DFT results

| compound | space group | system | functional | result |
|---|---|---|---|---|
| rock-salt lanthanum monophosphide | - | [110], [001] shear strain component = +3.6% | GGA-PBEsol | strain-induced change in total energy 3.484 meV atom⁻¹; shearing stress (τ) 1.167 GPa |
| CsGaTe2 | C2/c | -3% (010) biaxial strain | GGA-PBEsol | strain-induced change in total energy 7.407 meV atom⁻¹; average in-plane stress (tensile positive) -1.033 GPa |
| Si2GeO6 | C222 | +0.8% biaxial strain in the (001) plane | PET-OMat-S (machine-learned potential) | strain-induced change in total energy 0.706 meV atom⁻¹; average in-plane stress (tensile positive) 0.956 GPa |
| Mo3FeN4 | P2/m | uniaxial strain ε = -1.5% along [010] | MACE-MPA-0 (machine-learned potential) | strain-induced change in total energy 3.151 meV atom⁻¹; uniaxial stress (tension positive) -7.209 GPa |
| Zr2TaCo2Si3 | Cmc21 | biaxially strained by +1.6% in the (001) plane, cell otherwise fixed | PET-OMat-S (machine-learned potential) | strain-induced change in total energy 9.135 meV atom⁻¹; average in-plane stress (tensile positive) 5.939 GPa |
| 2H-SiGe | - | +3% (0001) biaxial strain | revPBE | strain-induced change in total energy 21.65 meV atom⁻¹; average in-plane stress (tensile positive) 4.582 GPa |
| HfZrO4 | P-4m2 | +1% uniaxial strain along [001] | PET-OMAD-S (machine-learned potential) | strain-induced change in total energy 0.982 meV atom⁻¹; uniaxial stress (tension positive) 2.749 GPa |
| Cd3F2Br4 | I4/mmm | +2.4% (001) biaxial strain | GGA-PBEsol | strain-induced change in total energy 6.403 meV atom⁻¹; average in-plane stress (tensile positive) 1.363 GPa |
| TaGaP | P-62m | uniaxial strain ε = +1.5% along [0001] | MACE-MPA-0 (machine-learned potential) | strain-induced change in total energy 1.896 meV atom⁻¹; uniaxial stress (tension positive) 2.542 GPa |
| K4Cl3Br | Pmmm | -2.4% biaxial strain in the (010) plane | PET-MAD-S 1.6 (machine-learned potential) | strain-induced change in total energy 4.210 meV atom⁻¹; average in-plane stress (tensile positive) -1.096 GPa |
| YAgGe | P-62m | uniaxial strain ε = -3% along [11-20] | PET-OMat-S (machine-learned potential) | strain-induced change in total energy 6.331 meV atom⁻¹; uniaxial stress (tension positive) -3.272 GPa |
| WMo3S8 | P-6m2 | +1.5% uniaxial strain along [11-20], other dimensions held | PET-OMat-S+D3(BJ) (machine-learned potential) | strain-induced change in total energy 2.439 meV atom⁻¹; uniaxial stress (tension positive) 3.010 GPa |